Calculations on ZnBiPTe (space group R-3m) with rev-vdW-DF2 yield an effective mass of electrons of 0.19 m_0.
With GGA-PBEsol, we obtain for Ag5Se2Cl (space group C2/m) (remark: doubtful: it relaxed to a cell whose proportions differ from the given one's by over 8%) an effective mass of electrons of 0.22 m_0.
Experiment gives Ar (solid, Fm-3m) at ambient pressure an electron mass of 0.5 m_e (from Wannier series of Xe impurity, impurity exciton spectra). Calculations on Ar (space group Im-3m) (under 2 GPa pressure) with r²SCAN yield an effective mass of electrons of 0.52 m_0.
With GGA-PBEsol, we obtain for Ti2P2O9 (space group P21/c) (uniaxial strain ∥ [010]: -1.6%) (remark: doubtful) an effective mass of electrons of 4.75 m_0.
Calculations on GeBrF3 (space group Cmc21) (under 3 GPa pressure) with DFT-LDA yield an effective mass of electrons of 0.43 m_0.
With GFN1-xTB (tight binding), we obtain for W2Mo2S7Te (space group P3m1) (uniaxial strain ∥ [11-20]: +0.8%) an effective mass of electrons of 0.58 m_0.
With GGA-PBEsol, we obtain for AlGa4In3N8 (space group Pm) an effective mass of electrons of 0.11 m_0.
Calculations on C6H2Br2N2O (space group P212121) with TASK yield an effective mass of electrons of 5.11 m_0.
Calculations on Cd8Mg2S6TeSe3 (space group Pm) (under 6 GPa pressure) with r²SCAN yield an effective mass of electrons of 0.17 m_0.
With GGA-PBEsol, we obtain for Ti2MgSrN4 (space group P4mm) (remark: doubtful) an effective mass of electrons of 0.23 m_0.
With GGA-PBEsol, we obtain for Pb3MgSe4 (space group R-3m) (+0.75% uniaxial strain along [1-100]) (remark: doubtful: the gap is so narrow that the bands may be inverted) an effective mass of electrons of 0.21 m_0.
With r²SCAN, we obtain for Na2TeO4 (space group I4/mmm) an effective mass of electrons of 0.51 m_0.
With GGA-PBEsol, we obtain for Sr2NiF6 (space group P-3m1) (remark: doubtful) an effective mass of electrons of 4.19 m_0.
Calculations on ScCsH2P2O8 (space group P21/c) (uniaxial strain ∥ [100]: +1.5%) with vdW-DF-C09 (remark: doubtful) yield an effective mass of electrons of 7.09 m_0.
Calculations on SnMgCs2Te4 (space group I-42m) with WC yield an effective mass of electrons of 0.41 m_0.
With r²SCAN, we obtain for B5P2AsSb2 (space group Imm2) an effective mass of electrons of 0.37 m_0.
With GGA-PBEsol, we obtain for Na2SiSe3 (space group Cmc21) ((001) in-plane biaxial strain of +1%, no out-of-plane cell relaxation) an effective mass of electrons of 0.29 m_0.
Calculations on CH4P2O (space group P-421m) (under 3 GPa pressure) with HSE06+D3(BJ) yield an effective mass of electrons of 0.98 m_0.
With r²SCAN, we obtain for In2CN2O2 (space group P-3m1) an effective mass of electrons of 0.41 m_0.
With HSE, we obtain for Na2Se (space group Pn-3m) an effective mass of electrons of 0.33 m_0.
With optPBE-vdW, we obtain for Cs4Pd2Te3Se (space group C2/m) (Cm order with 0% unlike pairs) an effective mass of electrons of 0.71 m_0.
Calculations on CaSn2Te3 (space group P-3m1) (+2% biaxial strain in the (0001) plane, other dimensions held) with GLLB-SC yield an effective mass of electrons of 0.20 m_0.
With GGA-PBEsol, we obtain for TiZrO4 (space group Pmmm) (uniaxial strain ∥ [010]: -2.4%) (remark: doubtful) an effective mass of electrons of 0.92 m_0.
Calculations on CH4N2S (space group P21/c) with HSE06+D3 yield an effective mass of electrons of 1.11 m_0.